Simulation summary

r2SCAN run on TiAg2KCsTe4 (space group Pma2) finished: mean nearest-neighbour (NN) distance of potassium for a coordination number of 18 = 4.216 Å